| formula | symmetry | case | theory | remark | result |
|---|---|---|---|---|---|
| Fe2KTe2 | Cmmm | - | DFT (r2SCAN) | - | calculated electronic band gap 0.3 eV |
| CaO5Ti2 | Pbam | gap: own, wavelength: 589, thickness: 500 | r2SCAN with independent particles and r2SCANh's gap, where absorption reaches 1 per μm | by direct transitions alone, 0.10 eV above the indirect gap | optical absorption edge taken at α = 1 μm⁻¹ 4.11 eV |
| O8Ra6Th | Fm-3m | temperature: 300 | Boltzmann equation in r2SCAN | - | mode-averaged phonon linewidth normalized by frequency at 300 K with the r2SCAN meta-GGA 8.4 % |
| CuS | F-43m | (110) face | DFT (r2SCAN) | - | work function φ 6.1 eV |